Calculated properties

fluorinated monoclinic HfO2(-111) surface (18.3 F/nm²), surface Hf atom (bonded to 4 F and 4 O; 2.2 Å below the adsorbate-free surface's top heavy atom) beside intact adsorbed SiH3(NiPr2), surface coverage 0.76 nm⁻²
functional: HSE06 ΔSCF on r²SCAN+rVV10 geometries
remark: its lab check passed, but had no case like this; the surface is metastable, as it has a lower form; a bond of the surface opens; less sure, as electrons probably drifted into a level that the hole pulls down; less sure for a transition metal in a compound
ΔBE(Hf 4f7/2) vs. the substrate peak: 1.00 eV